a Ba3Sr(001) slab (space group Cmcm) (13.7 Å thick film) was studied in HSE12s, where its density of states within about 0.2 eV of the Fermi energy equals 1.231 states/eV per atom.
A substitutional Cd impurity at the Ca site (3-fold site) in Ca8Pt5Au (space group I-4) (substitution level 1/16) was studied in rev-vdW-DF2, where its density of states within about 0.4 eV of the Fermi energy equals 0.391 states/eV per atom.